Formula	Space group	System	Theory	Remark	Net spin moment of the cell [μB]	Largest spin moment on one atom [μB]
Al6C3N2	R-3m	W substituting for Al (next to 1 N), 1 in 24	HSE06	doubtful: the k-mesh, or the interpolation on it, may be too coarse	0.002	0.003
Al2B5N7	Cm	neutral missing Al atom (v_Al), 70 atoms/cell	AK13	-	3	0.638